DFT results

- SiMe3(NMe2) adsorbed on α-cristobalite SiO2(101) with 4.9 OCH3 per nm², molecularly adsorbed at 0.61 per nm²: r2SCAN+rVV10 (remark: not checked against measurements; at best metastable, as a reacted form is lower in r2SCAN+rVV10) energy of adsorption, negative when adsorption is favorable -0.49 eV